Computed values

SevenNet-l3i5 (machine-learned potential) run on Sn2GeSi9 (P3m1) finished: mean atomic volume = 23.0 A^3/atom
r²SCAN+rVV10 run on Pd5Mn (P-62m) (remark: not the ground state) finished: mean atomic volume = 14.8 A^3/atom